DFT results

| Crystal | Symmetry | System | Method | Remark | Result |
|---|---|---|---|---|---|
| clean NiSi(010) slab (Miller indices referred to the Pnma cell with b shortest) | - | O atom (in C5CrO5; bonded to C; one of 4 alike) of reacted Cr(CO)6 (split into C5CrO5 (on Ni and Si) and CO (on Ni)), adsorbed at a surface density of 0.89 × 10¹⁴ per cm² | RPBE ΔSCF on r2SCAN+rVV10 geometries | its lab check passed, but had no case like this; the thin slab distorts; the surface is metastable, as it has a lower form; other products may be lower | O 1s core-electron binding energy (CEBE) from E$_F$ on a scale anchored to one measured line 532.44 eV |
| gallium phosphide | F$\bar{4}$3m | selenium on a phosphorus site at a coherent twin boundary (CTB) on (111), ortho-twin, in the +1 charge state | PBEsol on rescaled r2SCAN geometries (VASP) | not checked against measurements; uncertain by about 0.005 eV from the potential step across the fault | dopant segregation energy at the site closest to the fault plane, taken from the side of the polar fault with the lower dopant energy, negative values meaning segregation is favored -0.024 eV |
| monoclinic hafnia | P2$_1$/c | $\mathrm{C_{O}}$–$\mathrm{Si_{Hf}}$, energetically preferred configuration in each charge state | DFT-HSE06 | not checked against measurements | lowest principal elastic dipole moment at charge -2 and E$_F$ = E$_v$ (positive sign: defect expands the lattice) -11.7 eV; elastic dipole P$_{mid}$ (intermediate eigenvalue, positive for outward expansion of the crystal), charge -2, E$_F$ = VBM 5.1 eV; P$_{max}$(q = -2, E$_F$ = E$_{VBM}$), largest eigenvalue of the elastic dipole tensor (positive = expansion) 16.6 eV |
| bixbyite indium(III) oxide | - | $\mathrm{Ti_{In}}$ defect, In position of site symmetry C2, defect charge +1 | DFT-PBEsol | - | titanium–oxygen distance for the 2 closest oxygen neighbors 1.94 Å; Ti–O bond-stretching force constant (2 nearest O neighbours) 5.3 eV/Å²; Ti–O distance (3rd to 4th nearest O atoms) 1.97 Å; Ti–O bond-stretching force constant k (3rd–4th closest O atoms) 3.9 eV/Å²; d(Ti–O) for the 5th–6th nearest O atoms 2.16 Å; bond-stretching force constant k between Ti and its 5th through 6th closest O atoms 0.4 eV/Å² |
| Al$_5$Ni$_2$Zr | I4/mmm | - | DFT-r2SCAN | not checked against measurements | product of bulk resistivity and electron mean free path for current along a, with constant mean free path 13.3 ×10⁻¹⁶ Ω m²; resistivity–mean free path product for transport along c, constant-λ approximation 34.0 ×10⁻¹⁶ Ω m²; ρλ averaged over directions at constant λ 16.7 ×10⁻¹⁶ Ω m² |
| reduced-density amorphous InGaZnO$_4$ (ρ = 5.24 g cm⁻³) | - | O atom (neighbours Ga at 1.87 Å (which has 4 O), Ga at 1.89 Å (4 O), Zn at 1.96 Å (4 O)), non-defective cell, melt-quench realization 2, spectrum broadened by 1 eV, photon energies calibrated using the experimental ZnO peak | LAK with a full core hole on r2SCAN geometries | such values missed their lab check; a learned potential made the glass | oxygen K-edge photoabsorption onset (defined by σ reaching 0.25 Mb) 532.39 eV; centre of gravity of the oxygen K-edge X-ray absorption spectrum over 528–548 eV 539.02 eV; position of the 1st of 3 absorption peaks at the O K edge 534.0 eV; position of the 2nd of 3 oxygen K-edge absorption peaks 539.6 eV; O K-edge absorption peak energy (3rd of 3 peaks) 542.1 eV |
| the gas-phase reaction Sn(nPr)4 → SnH(nPr)3 + propene | - | - | transition-state theory on PBE0-D3(BJ) | not checked against measurements | base-10 logarithm of the high-pressure limiting rate constant (in s⁻¹) at 200 °C -18.7; base-10 logarithm of the high-pressure limiting rate constant (in s⁻¹) at 300 °C -13.0; base-10 logarithm of the high-pressure limiting rate constant (in s⁻¹) at 400 °C -8.9 |
| α-cristobalite SiO2(101) with 4.9 single silanols per nm² | - | C atom (in C4H13N2Si; bonded to 3 H and N; one of 4 alike) of the adsorbed product of the step O-H* + SiH(NMe2)3 → O-SiH(NMe2)2* + HNMe2, coverage 0.61 per nm² | r2SCAN+rVV10 | the product may have lower forms | minimum C–H bond length 1.09 Å; length of the longest carbon–hydrogen bond 1.10 Å; interatomic distance between bonded C and N atoms 1.47 Å; Δz above the uppermost heavy atom of the adsorbate-free surface 1.6 Å |
| gaseous GaCl2(OCH2CF3)⁺ | - | doublet, cation of: dichloro(2,2,2-trifluoroethoxo)gallium | ωB97X-D3(BJ) | - | q$_{Hirshfeld}$(Ga) 0.61 e; Hirshfeld charge q(Cl) per atom -0.06 e; Hirshfeld charge on the 2,2,2-trifluoroethoxo ligand 0.52 e; Hirshfeld ρ$_s$(Ga) 0.01; Hirshfeld N$_α$ − N$_β$ for each Cl atom 0.01; Hirshfeld spin population on the 2,2,2-trifluoroethoxo ligand 0.97 |
| polar orthorhombic (Pca21) ZrO2 with Sc on 6.25% of the cation sites and compensating vacancies on 1.56% of the O sites | - | (111) film at -2% biaxial strain, one quasi-random Zr30Sc2O63 cell, uniform polarization reversal with the polar and spacer layers swapping roles | DFT-PBEsol | the same calculation in r2SCAN+rVV10 missed its lab check; real films switch at far lower fields | forward-switching intrinsic E$_c$, from the steepest gradient of the energy–polarization path 9.1 MV/cm; theoretical intrinsic coercivity from the steepest slope of the polarization-reversal path, backward 6.6 MV/cm |
| diamond (carbon) | - | $\mathrm{Ar_{i}}$ defect | r2SCAN with HSE06 band edges | the carriers may be the host's own; a lower state may be missing; the host's gap may be too narrow | (+/0) CTL above the VBM 1.56 eV; donor ionization energy (+/0) 3.74 eV |
| reaction CH$_2$CCHCH* + O* → CHCHCCH* + OH* on the Ru(10$\bar{1}$5) surface | - | - | r2SCAN+rVV10//rev-vdW-DF2 | the same calculation in rev-vdW-DF2 missed its lab check | activation energy relative to the separately adsorbed reactants 1.46 eV |